compound; symmetry; system; theory; remark; total spin magnetic moment of the cell [μ_B]; largest atomic spin magnetic moment [μ_B]
RhBaF6; R-3m, no. 166; O replacing F, O doping level: 8.33%; HSE06 hybrid DFT; -; 3; 0.894
Ti3Pb2O8; P-1, no. 2; Sb replacing Pb, 1 of 4 replaced; DFT (PBEsol); -; 0.926; 0.166
AlIn7P7As; Pm, no. 6; neutral missing P atom (site 2 of 7), simulation box of 32 atoms; DFT (PBEsol); doubtful; 0.345; 0.029
CuC4N2H4Cl2; -; Zn substituting for Cu in a sheet, 1 in 4; DFT (PBEsol); doubtful: two programs disagree under PBEsol; 3; 0.537
OsLa6I10; P-1, no. 2; neutral Os self-interstitial, simulation box of 34 atoms; r2SCAN meta-GGA; -; 2; 0.140
ilmenite-type NbLiO3; R-3, no. 148; Fe replacing Li, 1 of 8 replaced; r²SCAN+rVV10; -; 3; 3.440
scheelite-type VYO4; I41/a, no. 88; Ge replacing vanadium, Ge doping level: 25%; r2SCAN meta-GGA; -; 1; 0.144
rhombohedral double perovskite TaBiBa2O6; -; Mg replacing Bi, 1 of 4 replaced; DFT (PBEsol); doubtful; 0.388; 0.019